Simulation summary

According to DFT-PBE, Sn2Li7(100) (Cmmm) (9.7 Å thick film) has a DOS within ~0.2 eV of EF of 0.235 states/eV per atom.

According to DFT-r2SCAN, a (001) film of CoRu (about 12 Å thick) has a DOS within ~0.2 eV of EF of 1.258 states/eV per atom, a spin polarisation of the electronic states near the Fermi level of -7.20 % and a maximum atom-resolved spin moment of 1.852 μB.